- Al1 As2 Fe1 O8 (No. 5), V_O⁰: r²SCAN+U vacancy-induced change in total magnetic moment 0.00 μB
- C12 Hf6 K1 O6 Rb1 Ti9 (No. 162): r²SCAN net magnetic moment μ 0.00 μB per atom
- Cu16 Hg8 Po1 Si7 Te32 (No. 8): HSEsol energy relative to the most stable decomposition products 25 meV per atom
- NaCo4Al2As2 (P4/mmm): r²SCAN formation enthalpy -0.31 eV atom⁻¹
- Pb1 Se1 (No. 63): HSE06 computed electronic band gap 1.19 eV [lab value: Pb1 Se1 (phase not stated): band gap = 0.27 eV (bulk)]
- As8 Ca3 Fe8 La1 (No. 12), (001) surface plane: r²SCAN energy of hydrogen adsorption with the regularized-restored SCAN (r²SCAN) functional 0.22 eV, r2SCAN-calculated adsorption energy E_ads for CO -0.25 eV, r2SCAN adsorption energy of H relative to that of CO 0.47 eV
- Co3 Cu1 Si4 (No. 146), (11-23) surface plane, spin polarisation off: r²SCAN surface energy 1.42 J m-2
- PtZn3 (Pm-3m), (111) surface: r²SCAN (remark: on (111), nearest to Pt and Zn) DFT-r2SCAN reaction barrier for H2S dissociation starting from the free molecule and clean surface 0.01 eV, DFT-r2SCAN reaction barrier for H2S dissociation from the adsorbed molecular precursor 0.17 eV, E_TS for H2S dissociation in r2SCAN 0.01 eV, DFT-r2SCAN energy of side-by-side H2S dissociation products -0.97 eV
- ordered Ga0.5Al0.5Te (No. 36), V_Al⁰, Al-rich conditions: r²SCAN+rVV10 formation energy E_f 1.64 eV
- Zr4As3 (I-43d), (411) surface: r²SCAN surface energy 1.42 J m-2
- Mg1 N5 Ti4 (No. 87): r²SCAN computed electronic band gap 0.00 eV
- Ge3 Sc2 Ti3 (No. 193), (10-11) surface plane: r²SCAN surface energy 1.45 J m-2
- HfTa3Ni2 (Fmm2): r²SCAN bulk modulus 206 GPa
- NiRh2O4 (Fd-3m), (101) surface, on: cation: r²SCAN+U (remark: with the H2O split) adsorption energy of H2O at a cation site -1.50 eV, ΔΔE_ads(H2O − NH3) at a metal/metalloid ion site 0.07 eV
- Sc2W5B7 (Cmcm), (151) surface: r²SCAN surface energy 2.87 J m-2
- Ba5 Co5 F1 O13 (No. 9): r²SCAN+U maximum magnetic moment on an individual atom 2.87 μB, magnetic polarization J 0.00 T, energy gain of the FM state over the most stable alternative spin configuration -169 meV per magnetic atom [lab value: Ba5 Co5 F1 O13 (10H, P63/mmc): ordered moment = 0.24 μB (for Co, central octahedral Co3+ site of triplet, approximate)]
- Nb4 S4 Ti1 (No. 87): r²SCAN formation enthalpy -1.09 eV atom⁻¹
- Ag3 Hg1 Pd4 (No. 166), (0001) surface plane: BEEF-vdW, on RPBE's structures ΔE_ads of O* (DFT, BEEF-vdW) 1.57 eV, BEEF-vdW-computed energy of adsorption for OH 0.72 eV, ΔΔE_ads(O − OH) from DFT with BEEF-vdW 0.85 eV
- Sr13Bi6O4 (Cm): r²SCAN volume per atom 30.9 A^3/atom
- As1 Ca2 O24 S6 Sn1 (No. 146): r²SCANh computed smallest valence-to-conduction band separation at the same k-point 2.70 eV, density 2.88 g cm⁻³
- K2AlICl4 (Pbcm): r²SCAN+rVV10 formation enthalpy -1.95 eV atom⁻¹
- Al1 As2 Li1 Rb2 (No. 72): HSE06 computed smallest valence-to-conduction band separation at the same k-point 2.29 eV, computed band gap with SOC 2.13 eV
- Na1 Se2 Ta1 (No. 194): r²SCAN+rVV10 formation enthalpy -1.11 eV atom⁻¹
- B1 C1 Mo1 Ta1 (No. 63), (010) surface plane: r²SCAN (remark: on (010), O next to Ta, H to C) DFT-r2SCAN energy of side-by-side H2O dissociation products -0.80 eV
- Ag5 Br6 Li1 (No. 156): DD-RSH-CAM with spin-orbit coupling computed difference between the lowest direct and fundamental band gaps (E_dir − E_g) in DD-RSH-CAM 0.00 eV
- As1 Pt1 Sc1 (No. 216): r²SCAN density 9.08 g cm⁻³, energy relative to the most stable decomposition products 12 meV per atom, atomization energy per atom 5.44 eV atom⁻¹, electronic density of states at the Fermi level N(E_F) 0.00 per eV per atom
- Ca2 F5 H1 O1 Sr1 (No. 166): HSE06 computed electronic band gap 6.44 eV
- LiCuAlBS4 (Pc): r²SCAN, averaged at 300 K, over all directions mean hole effective mass m_h* 2.50 mₑ
- ordered Cs0.5Na0.5Ge0.5Si2.5As3 (No. 11): HSE06 computed electronic band gap 1.88 eV
- Al2 O1 Sc6 (No. 225): r²SCAN shear modulus of elasticity 44 GPa, Young's modulus (Y) 112 GPa
- C2 Hf1 N4 (No. 148): r²SCAN volume per atom 14.8 A^3/atom
- Bi1 O7 Sr4 (No. 4): r²SCAN+rVV10 m_e* 9.50 mₑ